## (Y_Mg)_2(V_Mg)_1 in rock-salt MgO, 16-f.u. cell, lowest-energy config. found, stress σ = 0, s.g. C2
r²SCAN+rVV10 results
remark: not checked against measurements
average length of the bonds to magnesium: 2.114 angstrom
length of the shortest bond to any magnesium atom: 1.992 angstrom
Mg effective coordination number: 5.8
maximum displacement of magnesium atoms from their ideal sites: 0.19 angstrom
average length of the bonds to yttrium: 2.221 angstrom
length of the shortest bond to any yttrium atom: 2.143 angstrom

## (111)-oriented rock-salt MgO/CaO superlattice, alternating 3 and 1 cation layers, stress-free, space group R-3m
r²SCAN+rVV10 results
remark: not checked against measurements
average length of the bonds to magnesium: 2.133 angstrom
length of the shortest bond to any magnesium atom: 2.128 angstrom
Mg effective coordination number: 6
maximum displacement of magnesium atoms from their ideal sites: 0.13 angstrom
average length of the bonds to calcium: 2.295 angstrom
length of the shortest bond to any calcium atom: 2.295 angstrom